Simulation summary

## WSi2 thermal ALD with alternating WF6 and SiH3CH3 pulses, WF6 first, on Si-terminated tetragonal WSi2(112), doses: 10 Pa for 2 s then 100 Pa for 10 s, with 5 s purges
a mean-field microkinetic model on optB88-vdW//rev-vdW-DF2 (worse than guessing on published processes) results
remark: this model missed its lab check; some by-products' volatility is assumed; saturation is unsure, as dense layers rebuild the surface; self-limited growth, with solid C favoured; the amount may depend on the film's assumed reach
net Si growth per cycle (400 °C): 22 atoms/nm²
net W growth per cycle (400 °C): 11 atoms/nm²